First-principles data

formula  symmetry  functional  result
2H-AgInO2  P63/mmc  DFT-r2SCAN  electron DOS effective mass 0.32 mₑ; N_C (300 K) 4.6e+18 cm⁻³; energy separation between the two lowest conduction bands 1.36 eV; m_h 2.0 mₑ; density of states effective mass of holes 13 mₑ; effective density of states in the valence band at 300 K 1.2e+21 cm⁻³
La2PbBr2  P-3m1  DFT-HSE06  calculated smallest direct gap 0.82 eV; calculated band-gap energy (incl. SOC) 0.16 eV; calculated spin-orbit-corrected direct band-gap energy 0.68 eV
Al10Ru2Sc  Cmcm  DFT-r2SCAN  bare Drude plasma energy 2.24 eV; lowest bare plasma energy over all polarisations 1.93 eV; lowest plasmon energy ħω_pl 17.43 eV; solar absorptance of an opaque sample 43 %; fraction of daylight transmitted by a 10-nm-thick film 17 %; hyperbolic window width 0.00 eV
Ni4MgY  F-43m  DFT-r2SCAN  second-order elastic constant C11 203 GPa; second-order elastic constant C12 99.8 GPa; second-order elastic constant C44 71.7 GPa
CuCoHf4As2  Pm  DFT-r2SCAN  DOS at the Fermi level (SOC included) 0.52 per eV per atom
Nb2VW  Fm-3m  DFT-r2SCAN  interband ε_2 at 0.5 eV 93; interband ε_2 at 0.75 eV 56; interband ε_2 at 1 eV 62; interband ε_2 at 1.25 eV 35; interband ε_2 at 1.5 eV 24; interband ε_2 at 2 eV 24
ZrMnNi6  P4/mmm  DFT-r2SCAN  electric field gradient (EFG) V_zz at zirconium nuclei -0.05 ×10²¹ V/m²; quadrupole asymmetry parameter for zirconium 0.00; Zr quadrupolar coupling constant C_Q (absolute value) 0.213 MHz; highest NQR transition frequency for Zr 0.064 MHz; electric field gradient (EFG) V_zz at manganese nuclei -0.30 ×10²¹ V/m²; quadrupole asymmetry parameter for manganese 0.00
Ni14MoTi  P4/mmm  DFT-r2SCAN  minimum Ni–Ni interatomic distance 2.47 angstrom; Mo–Ni nearest-neighbor distance 2.50 angstrom; Ti–Ni nearest-neighbor distance 2.50 angstrom